Calculated properties

compound, case, theory, remark, "lg of the substrate-to-substrate uptake rate ratio, Mo(110) divided by Si3N4, T = 150 °C", "lg of the substrate-to-substrate uptake rate ratio, Mo(110) divided by Si3N4, T = 250 °C", "lg of the substrate-to-substrate uptake rate ratio, Mo(110) divided by Si3N4, T = 350 °C"
bare Mo(110) versus amorphous Si3N4 with 4.3 NH2 and 4.3 NH per nm², "initial uptake of bis(ethylbenzene)molybdenum after the inhibitor acetylacetone (enol) (100 Pa; a full layer wherever it stays), precursor at 10 Pa", transition-state theory on optB88-vdW//r2SCAN+rVV10 (no better than guessing on published processes), "r2SCAN+rVV10 missed its lab check on sticking probabilities; first steps on ideal surfaces, not a film's selectivity; one patch of a glass that a learned potential made; the slab has a lower form; this approach missed its lab check on selectivity; uptake on Mo(110) is rough; uptake on Si3N4 is rough", -2.5, -1.2, -0.3